Calculated properties

The (100) face of K<sub>2</sub>O<sub>4</sub>PtRb [I-4m2, no. 119] (d<sub>slab</sub> = 12.7 Å) was studied in HSE06 (remark: doubtful: it includes the strain energy of another functional's geometry), where its surface energy per unit area equals 0.43 J m⁻². rhombohedral KScSe<sub>2</sub> (11-20) [R3m] (13.8 Å thick layer) was studied in HSE06, where its surface energy per unit area equals 0.49 J m⁻². monoclinic SrRuSi<sub>2</sub> (010) [P2<sub>1</sub>/m] (8.1 Å thick layer) was studied in HSE06 (remark: doubtful: it includes the strain energy of another functional's geometry), where its surface energy per unit area equals 1.24 J m⁻². Within HSE06, tetragonal Ba<sub>4</sub>MgIn (110) [P4/mmm] (6.0 Å thick layer) (remark: doubtful: it includes the strain energy of another functional's geometry) is found to have a surface energy per unit area of 0.36 J m⁻².